Calculated properties

We ran PET-OMAD-S (machine-learned potential) on orthorhombic TaRhPt [Imm2] (remark: without LO-TO splitting) and found that its highest-frequency Γ mode without LO–TO splitting is 194 cm-1.
When HfNi2Si2 [I4/mmm] is calculated with N12 (remark: without LO-TO splitting), the highest-frequency Γ mode without LO–TO splitting is 520 cm-1.
When tetragonal In<sub>3</sub>Zn<sub>2</sub>Sn [P4/mmm] is calculated with SOGGA (remark: without LO-TO splitting), the highest-frequency Γ mode without LO–TO splitting is 131 cm-1.
We ran GGA-PBEsol on tetragonal AuAlS<sub>2</sub> [I-42d] (remark: without LO-TO splitting) and found that its highest-frequency Γ mode without LO–TO splitting is 438 cm-1.
When rhombohedral CaHfSb<sub>2</sub> [R3m] (fixed CaTiSb<sub>2</sub> cell) is calculated with GGA-PBEsol (remark: without LO-TO splitting), the highest-frequency Γ mode without LO–TO splitting is 223 cm-1.
We ran r2SCAN meta-GGA on MgZn3Te4 [P-4m2] (remark: without LO-TO splitting) and found that its highest-frequency Γ mode without LO–TO splitting is 293 cm-1.
When orthorhombic W<sub>2</sub>Ta [Cmmm] is calculated with HSEsol (remark: without LO-TO splitting), the highest-frequency Γ mode without LO–TO splitting is 219 cm-1.
When ZrTiC2 [P-3m1] is calculated with HSE06 hybrid DFT (remark: without LO-TO splitting), the highest-frequency Γ mode without LO–TO splitting is 697 cm-1.
When tetragonal CrNi<sub>3</sub>Zn<sub>2</sub> [P4/mmm] is calculated with PET-OMat-S (machine-learned potential) (remark: without LO-TO splitting), the highest-frequency Γ mode without LO–TO splitting is 284 cm-1.
When orthorhombic La<sub>2</sub>AlSi<sub>2</sub> [Immm] is calculated with GGA-PBEsol (remark: without LO-TO splitting), the highest-frequency Γ mode without LO–TO splitting is 316 cm-1.
We ran CHGNet 0.3.0 (machine-learned potential) on rhombohedral molybdenum triboride (MoB<sub>3</sub>) [R-3m] (+2.4% biaxial strain in (0001), no Poisson relaxation) (remark: without LO-TO splitting) and found that its highest-frequency Γ mode without LO–TO splitting is 719 cm-1.
We ran DFT-LDA on rhombohedral AuAgCl<sub>6</sub> [R-3] (remark: without LO-TO splitting) and found that its highest-frequency Γ mode without LO–TO splitting is 304 cm-1.